Computed values

| crystal | symmetry | system | method | remark | result |
|---|---|---|---|---|---|
| one Si atom on free-standing graphene with a hole left by removing the six carbons of one ring | - | - | rev-vdW-DF2 on r2SCAN+rVV10 geometries | r2SCAN+rVV10 missed the one such barrier measured; the top is no saddle, but the path's highest minimum; partly strain, at r2SCAN+rVV10's lattice constant | energy at the permeation saddle point (free-atom limit taken as zero) -7.33 eV; transition-state energy for passing through, relative to an adatom on the pristine sheet -6.64 eV |
| single Bi adatom on a bare wurtzite ZnO (10$\bar{1}$0) slab | - | unreacted with the surface | rev-vdW-DF2 | the same calculation in r2SCAN+rVV10 missed its lab check | atomic binding energy to the surface, referenced to the atom in vacuum (positive if bound) 1.77 eV |
| the reaction SiH3N(CH3)2* → N(CH3)2* + SiH3* on Si-terminated C54-TiSi2(111) precovered with 17.6 Ti per nm² | - | 1.36 nm² cell | harmonic transition-state theory on rev-vdW-DF2 | this method missed its lab check on clean surfaces' barriers; the program warned about an electronic state; may be too fast, as any rise to the separated fragments isn't counted | log10 of the reactive sticking probability at 300 °C 0.0 |
| one Cl atom on a free-standing trigonal-prismatic (1H) WS$_{2}$ monolayer with one missing S in each face at the closest possible spacing | - | at the transition state for passing through | r2SCAN+rVV10 | bonds of the sheet break open | separation from the middle plane of the host sheet 0.02 angstrom; Bader charge q on the Cl atom -0.74 e; site-projected magnetic moment of Cl inside its PAW sphere 0.01 μ_B; shortest distance between the guest Cl and the W atoms of the sheet 2.20 angstrom; maximum displacement of the membrane atoms 0.63 angstrom; energy penalty for distortion of the host sheet 4.74 eV |
| H-terminated Ge(111) (one H per surface Ge atom) | - | etch step (*Ge)GeH2F → *GeF + GeH2(g) (GeH2 leaving), 1.25 nm² cell | r2SCAN+rVV10 | its k-points omit Γ, so the gap may be too wide | HOMO level of the slab before the etch step (E$_{vac}$ = 0) -4.82 eV; position of the slab's lowest empty level prior to reaction, with the vacuum level set to zero -3.33 eV; top of the slab's occupied states relative to vacuum at the end of the step, with any evolved gas removed -4.99 eV; lowest unoccupied eigenvalue of the reacted slab, referenced to the vacuum level, with no gas-phase products present -3.51 eV |
| θ-aluminum(III) oxide | - | nitrogen incorporated on the oxygen sublattice adjacent to gallium incorporated on the aluminum sublattice, charge 0, spin 1/2, on the Al site with 4 O at a mean 1.77 Å and the O site with 3 Al at a mean 1.79 Å, about C1 symmetry, nucleus: O with 3 Al at 1.75 to 1.88 Å, 2.72 Å from the atom with the most spin | DD-PBE0 on HSE06 geometries | - | ¹⁷O isotropic hyperfine coupling constant -2.60 MHz; ¹⁷O anisotropic hfi parameter (A∥ − a)/2 -2.58 MHz; oxygen-17 quadrupole coupling constant (QCC) 3.00 MHz; spin density integrated over the atom's Voronoi cell 0.012 electrons |
| TiN(111) with a full NH adlayer extending the nitrogen sublattice | - | O atom (bonded to Ti of the surface; accepting an H bond from N) of reacted O3 (split into HO2 (with H from the slab, on Ti) and O (on Ti)), coverage 1.08 per nm² | RPBE ΔSCF on r2SCAN+rVV10 geometries | not checked against measurements; an idealized termination; other products may be lower | O 1s XPS BE shift (ref. O bonded to O in O$_{3}$ gas, adsorbate-free surface WF added) -10.49 eV |
| Al(Me-amd)(CH$_{3}$)$_{2}$(ads) → Al(CH$_{3}$)$_{2}$(ads) + Me-amd(ads) on Al-terminated Ni$_{2}$Al$_{3}$(10$\bar{1}$1) | - | Me-amd: N,N'-dimethylacetamidinate | harmonic transition-state theory on rev-vdW-DF2 | this method missed its lab check on barriers | base-10 logarithm of the forward reaction rate constant in s⁻¹ at 200 °C 7.7; base-10 logarithm of the forward reaction rate constant in s⁻¹ at 300 °C 8.8; base-10 logarithm of the forward reaction rate constant in s⁻¹ at 400 °C 9.5; log10 k$_{b}$ (s⁻¹ per site, unit coverages) at 300 °C 6.8; log10 of the reactive sticking probability at 300 °C 0.0 |
| acetic acid adsorbed on β-Si3N4(10-10) with 4.5 NH2 and 4.5 NH per nm² | - | coverage 0.76 per nm², intact | r2SCAN+rVV10 | - | surface distortion energy 0.29 eV; adsorbate distortion energy 0.30 eV; adsorbate-surface interaction energy relative to the deformed fragments -1.57 eV; E$_{c}$^nl contribution to E$_{ads}$ -0.27 eV |
| HfZrO4 | Pc | Co on Hf's site, polar orthorhombic phase, Hf and Zr in alternate (001) planes, charge 0, spin 5/2, about C1 symmetry, nucleus: Hf with 7 O at 2.01 to 2.35 Å, 3.97 Å from the atom with the most spin | DD-PBE0 on HSE06 geometries | hardly checked against measurements for such a metal; a lower, rearranged state exists; the isotropic part lacks core polarization | ¹⁷⁷Hf isotropic hyperfine parameter a$_{iso}$ -2.19 MHz; ¹⁷⁷Hf dipolar HFC A$_{dip}$ (A∥ = A$_{iso}$ + 2A_dip) -0.05 MHz |
| gas-phase abstraction WH2Cp2 + F → WHCp2 + HF | - | - | PBE0-D3(BJ)//ωB97X-D3(BJ) | the same calculation in ωB97M-V missed its lab check on transition metals' reaction enthalpies; strong spin-orbit coupling is left out | enthalpy change from reactants to products at 298 K -252.7 kJ mol⁻¹ |
| ferroelectric o-phase (Pca21) Hf$_{0.5}$Zr$_{0.5}$O$_{2}$ (001) layer between two grounded O-terminated IrO$_{2}$ (100) contacts | - | 8 cation planes thick, ordered alloy, rutile IrO2 strained to fit the film, abrupt single-domain model, polarization counted from cubic fluorite, with 1/2 O added and 1/2 H added for each outermost cation at its top interface, polarized away from the top interface | HSE06 band edges on the r2SCAN+rVV10 line-up | this method missed its lab check | electron SBH at the interface on the tail side of the polarization vector 4.25 eV; Φ$_{n}$ (P pointing toward the interface) 2.07 eV; p-type Schottky barrier with polarisation pointing away from the interface 1.53 eV; hole injection barrier at the electrode to which the polarization points 3.71 eV |
| oxygen vacancy (V_O) close to the interface of gallium-terminated GaAs(001) with Al$_{2}$O$_{3}$ | - | 5.9 Å into the amorphous Al2O3 from interface 2, the lower cation-terminated (001) face of GaAs against Al2O3, at a site bonded to 3 Al | TASK | one site in one model; includes a wider rearrangement of the stack; a lower structure may be missing; the same calculation in HSE06 missed its lab check | effective correlation energy U_eff at charge state +1 -1.82 eV |
| one adsorbed platinum atom at a step with a triangular microfacet (B type) on the (0001) surface of zirconium | - | - | DFT-PBEsol | the same calculation in r2SCAN+rVV10 missed its lab check on metal adatoms | adsorption energy at the step foot, relative to the free atom (negative = bound) -8.178 eV |
| Si(111) with one Cl on each top Si atom | - | etch step Cl(g) → Cl (on the site's own Si), with the surface's Si-Si and Si-Si (the named bond) parted, and Si-Cl formed (the first reaction of Cl• near the Si-Si back bond of (*Si)2SiCl2; once the site has reacted with 1 Cl2), 1.15 nm² cell | rev-vdW-DF2//r2SCAN+rVV10 | r2SCAN+rVV10 missed its lab check on barriers; an adsorbed atom starts beneath the surface; another bond may react more easily; includes the strain of a crowded layer; semilocal DFT tends to lower or remove radicals' barriers | E$_{a}$ from the adsorbed state 0.17 eV |
| RuO(NH$_{2}$)F$_{3}$ + NH$_{3}$ → RuO(NH$_{2}$)$_{2}$F$_{2}$ + HF TS (protolysis, gas phase) | - | singlet path | ωB97X-D3(BJ) | - | r_H–F (forming bond) 1.15 angstrom; MBO(H···F) for the bond being formed 0.49 |
| Fe at the coincidence interface of Cu(111) with Ru(0001) | - | one solute atom per 0.72 nm², matched at 13:12 surface cells, rotated by 16.1°, Ru strained by -2.7% and -2.7% | DFT-r2SCAN | not checked against measurements; an idealized interface, with no sites tried inside the Ru | minimum segregation energy over all sites, relative to a substitutional site in bulk Cu (negative if bound) -0.45 eV |
| reaction CHC(O)CHCC* + O* → CCCHC(C)O* + OH* on the Rh(100) surface | - | - | rev-vdW-DF2 | - | C-H bond length in the transition state (breaking bond) 1.32 angstrom; transition-state H–O distance for the bond being formed 1.28 angstrom; magnitude of the TS imaginary frequency with the slab atoms held fixed 1405 cm^-1; Q$_{ads}$^TS (Bader, net) -1.33 e; ΔZPE‡ (forward) -0.12 eV |
| perovskite BaTiO3 with 2 La for Ba and 2 Ga for Ti in 8 formula units | - | one quasi-random cell, stress-free, space group Cm, pseudocubic axes a ≤ b ≤ c, single domain at 0 K and fixed strain | r2SCAN+rVV10 with PBEsol's Born charges and ε∞ | this method missed its lab check; the cell is polar, so this may be a frozen ferroelectric's response | smallest principal static dielectric constant ε$_{s}$,min 54.6; intermediate principal static dielectric constant 69.8; maximum principal static relative permittivity 228 |
| Si–Si oxidation by HO$_{2}$⁻(aq) in silicon modeled as the Si(SiH$_{3}$)F$_{2}$-SiH$_{3}$ cluster | - | 6 further explicit waters, etchant at 1 mol/L, multistep oxidation | ωB97M-V/SMD//B3LYP-D4 | this method missed its lab check; another of the molecules may react from a side branch more easily | Gibbs energy of activation at 25 °C taken as the largest increase from the reactants or any preceding minimum 30.5 kJ mol⁻¹; decadic logarithm of the Eyring–Polanyi rate per bond in s⁻¹ at 25 °C with etchant at 1 mol dm⁻³ 7.4 |
| bare Ag(111) surface | - | ordered monolayer of the alcohol C10H5F17O (R-OH → RO* + ½ H2, R = 1H,1H,2H,2H-perfluorodecyl), 3.47 molecules per nm², 1 per cell | rev-vdW-DF2 | this kind of calculation missed its lab check; such tilts were far too large | inclination of the molecular tails to the surface normal 35 degrees |
| α-cristobalite SiO$_{2}$(101) at a surface chlorine coverage of 4.9 nm⁻² | - | C atom (in C2H6Ga; bonded to 3 H and Ga; one of 2 alike) of reacted GaMe3 (split into C2H6ClGa (with Cl from the slab, with no bond to the surface) and CH3 (on Si)), coverage 0.61 per nm² | HSE06 ΔSCF on r2SCAN+rVV10 geometries | not checked against measurements; other products may be lower | C 1s binding energy shift with respect to C bound to 3 H and one Ga in gaseous trimethylgallium -0.04 eV |
| isolated Sn adatom at the A-type step (square microfacet) of Ir(111) | - | - | r2SCAN+rVV10 | this method missed its lab check on metal adatoms | adsorption energy at the step foot, relative to the free atom (negative = bound) -6.176 eV |
| cubic molybdenum | Im$\bar{3}$m | N_i–P_Mo defect pair, 108-site supercell, 3.52 Å apart, sharing 2 host neighbours, N beside 6 Mo | RPBE on rescaled r2SCAN geometries | not checked against measurements; the interaction reaches far, so further shells and periodic images may matter | binding energy of the complex (positive if association is favoured) 0.125 eV |
| HF$_{2}$⁻-induced rupture of the Si–Si bond in the model silicon cluster Si(OH)$_{3}$-Si(OH)$_{3}$ in water | - | 3 further explicit waters, etchant at 1 mol/L, associative path | B3LYP-D4/C-PCM | this method missed its lab check | Gibbs free energy at 25 °C of the upper point relative to the lower point (points taken from the ωB97M-V barrier) 82.1 kJ mol⁻¹ |
| gas-phase reaction RhF$_{6}$ + HCl → RhClF$_{5}$ + HF | - | - | ωB97X-D3(BJ) | - | molar reaction entropy Δ$_{r}$S at T = 298 K and p = 1 bar 26.4 J/(mol K); ZPE contribution to the enthalpy of reaction 0.7 kJ mol⁻¹ |
| Bi_4 cluster adsorbed on a freestanding MoS$_{2}$ monolayer with a top-side S vacancy concentration of 1/16 | - | lowest form found, unreacted with the surface | r2SCAN+rVV10 | this method missed its lab check; each separated part has a vacancy of its own | binding energy per atom relative to isolated adatoms (positive = bound) -0.66 eV; E_(N−1) + E$_{1}$ − E$_{N}$ (adsorbed clusters and isolated adatom) 0.03 eV; energy required to break up into separate 2- and 2-atom clusters on the surface 1.34 eV |
| tetragonal germanium(IV) oxide | - | niobium incorporated on the germanium sublattice, net spin 0 μB at charge +1 and 1 μB at charge 0 | DFT-r2SCAN | this method missed its lab check | charge-state transition level (+/0) referenced to the VBM 2.11 eV; donor ionization energy (+/0) 0.39 eV |
| gas-phase ligand exchange IrCp(CO)2 + Al(CH3)3 → Ir(CH3)(CO)2 + Al(CH3)2Cp | - | - | ωB97X-D3(BJ) | - | molar reaction entropy Δ$_{r}$S at T = 298 K and p = 1 bar 19.4 J/(mol K) |
| cubic ordered Ga$_{0.75}$Al$_{0.25}$P | P$\bar{4}$3m | antimony incorporated on the gallium sublattice, an ordered alloy | r2SCAN with HSE06 band edges | - | zero-phonon line energy E$_{ZPL}$ for capture of an electron by the defect with charge +2 1.28 eV; Franck-Condon shift d$_{FC}$ for capture of an electron by a center of charge +2 0.24 eV; mean energy of the phonons coupled to electron capture by a center of charge +2 39 meV; S (Huang–Rhys, lower bound) for e⁻ capture at q = +2 6.1; classical electron capture barrier for charge state +2 1.16 eV; 300 K emission peak width (FWHM) for capture of a CBM electron by the +2 charge state 0.28 eV |
| non-crystalline In-Zn oxide of metal composition In:Zn = 2:1 | - | Zn atom (neighbours O at 1.83, 1.84 and 1.93 Å; nearest metal Zn at 3.13 Å; 2.41 Å from the defect) at an O vacancy (charge +2; the missing O was bonded to 1 In and 3 Zn; nearest metals Zn at 1.9 Å, Zn at 2.3 Å, Zn at 2.4 Å, In at 2.5 Å and In at 3.3 Å) | HSE06 ΔSCF on r2SCAN geometries | not checked against measurements; a learned potential made the glass; without the cell's charged background, about 0.2 eV higher per unit of positive charge | ΔE$_{B}$(Zn 2p) with respect to the pristine-film Zn average 0.58 eV |
| O(2×1)/W(110) with threefold-hollow adsorption at θ_O = 0.5 | - | surface W atom (bonded to H, O and 10 W, and to S of the adsorbate; 1.1 Å below the adsorbate-free surface's top heavy atom) beside reacted EtSH (split into C2H5S (on W) and H (on W)), coverage 0.88 per nm² | RPBE ΔSCF on r2SCAN+rVV10 geometries | its lab check passed, but had no case like this; other products may be lower | E$_{B}$(W 4f7/2) (E$_{F}$ = 0, calibrated to one experimental line) 31.67 eV; W 4f7/2 BE shift from the substrate signal 0.28 eV |